Calculated properties

Q: What does r2SCAN meta-GGA give for AlZn2Sc3 (Cmmm, orthorhombic)?
A: The ε1 at 633 nm is -0.12 and the imaginary permittivity ε″ at 633 nm is 23.

Task: estimate the r2SCAN meta-GGA result for In4AgRh3 (R-3m, rhombohedral).
Answer: ε1 at 633 nm -2.7 and imaginary permittivity ε″ at 633 nm 10

Task: estimate the r2SCAN meta-GGA result for Zn3Cu6Sr2 (R-3c, rhombohedral).
Answer: ε1 at 633 nm -12 and imaginary permittivity ε″ at 633 nm 16

Task: estimate the r2SCAN meta-GGA result for Mg4Ir2InSn (P-6m2).
Answer: ε1 at 633 nm -4.0 and imaginary permittivity ε″ at 633 nm 16

Q: What does r2SCAN meta-GGA give for YbRhIn (Pnma)?
A: The ε1 at 633 nm is -5.2 and the imaginary permittivity ε″ at 633 nm is 17.

Task: estimate the r2SCAN meta-GGA result for ordered Hf0.5Zr0.5Fe (P4/mmm, tetragonal).
Answer: ε1 at 633 nm 4.0 and imaginary permittivity ε″ at 633 nm 23

Task: estimate the r2SCAN meta-GGA result for ZnPtCa (P63/mmc, hexagonal).
Answer: ε1 at 633 nm -4.6 and imaginary permittivity ε″ at 633 nm 19

Task: estimate the r2SCAN meta-GGA result for CaNiCu (Cm).
Answer: ε1 at 633 nm -5.5 and imaginary permittivity ε″ at 633 nm 16

Task: estimate the r2SCAN meta-GGA result for ZnSc2B6 (Pbam, orthorhombic).
Answer: ε1 at 633 nm 3.3 and imaginary permittivity ε″ at 633 nm 11

Q: What does r2SCAN meta-GGA give for iron tetraboride (FeB4) (Pnnm, orthorhombic)?
A: The ε1 at 633 nm is 10 and the imaginary permittivity ε″ at 633 nm is 5.3.

Q: What does r2SCAN meta-GGA give for Zn2Au3Ca3 (Cmcm, orthorhombic)?
A: The ε1 at 633 nm is -12 and the imaginary permittivity ε″ at 633 nm is 13.

Q: What does r2SCAN meta-GGA give for Ti3Cr2Si3 (P63/mcm)?
A: The ε1 at 633 nm is 4.1 and the imaginary permittivity ε″ at 633 nm is 25.

Q: What does r2SCAN meta-GGA give for Sc2Pt3Si2 (Pbam)?
A: The ε1 at 633 nm is 17 and the imaginary permittivity ε″ at 633 nm is 25.

Q: What does r2SCAN meta-GGA give for Pt5Pd2Sb (Pbam, orthorhombic)?
A: The ε1 at 633 nm is -10 and the imaginary permittivity ε″ at 633 nm is 23.

Q: What does r2SCAN meta-GGA give for Zn2PtPd (P4/mmm, tetragonal)?
A: The ε1 at 633 nm is -5.6 and the imaginary permittivity ε″ at 633 nm is 13.

Task: estimate the r2SCAN meta-GGA result for InAu2Mg3 (P4/mmm, tetragonal).
Answer: ε1 at 633 nm -28 and imaginary permittivity ε″ at 633 nm 9.1